Crystal; Symmetry; System; Method; Volume [A^3/atom]
ZnRu2W; Fm-3m; external pressure of 2.5 GPa; vdW-DF3-opt1; 13.8
Hg4Cd2Se3S3; P1; -; HISS+SOC; 26.8
Cs3PS3; R3m; under uniaxial strain of -1.5% in the [1-100] direction; DFT (LDA); 30.2
KFrCl2; R-3m; -; LDA+SOC; 33.8
AlGa2B3N2P4; Cm; (001) biaxial strain, ε = +1.5%; DFT-HSE06; 13.4
TaZrHf2Si2; Fmm2; -; DFT-PBEsol; 17.6
TiReSi; P-62m; -; PET-OMAD-S (machine-learned potential); 14.1
hafnium titanate; I4_1md; under uniaxial strain of +1.2% in the [001] direction; DFT-PBEsol; 11.4
Bi2ZnK2Cs2; R-3m; -; SevenNet-0 (machine-learned potential); 53.3
AuRhLa2C; P4/mmm; -; HSE12+SOC; 22.1
YMg5; P2/m; -; PBEsol+U; 24.0
Al5P4As; Imm2; -; DFT-r2SCAN; 21.0